Calculated properties

With PBEsol, we obtain for the V(O)× defect (site 3 of 3) in tantalum pentoxide (Pbam) (28-atom supercell) a mean outward displacement of first-shell atoms from the defect site of -0.231 angstrom and a max. displacement of host atoms of 0.480 angstrom. Calculations on the Mo(W)× defect in MoSe₄W (Pmmn) (24-atom supercell, referenced to the pure elements) with vdW-DF2 (remark: doubtful: it includes the strain energy of another functional's geometry) yield a formation energy E_f of -0.51 eV.